First-principles data

Cr1 Cu2 S8 Ti3 in R-3m, neutral Cr-on-Ti antisite defect (Cr_Ti), 28-atom cell, from the pure elements by DFT (PBEsol) (remark: not the ground state) -> E_form 1.96 eV
Mg2 Pt9 Zr1 in P4/mmm by optB88-vdW -> DOS within ~0.4 eV of EF 0.705 states/eV per atom
Cr2 Hf3 N5 in I4/mmm, (110) facet, 8.8 Å film by DFT (PBEsol) -> DOS within ~0.2 eV of EF 0.251 states/eV per atom, largest atomic spin magnetic moment 2.934 μ_B
Sr2MgNiIn6 in P-3m1, (10-10) surface, 17.9 Å film by r2SCAN meta-GGA -> surface energy σ 0.64 J m⁻²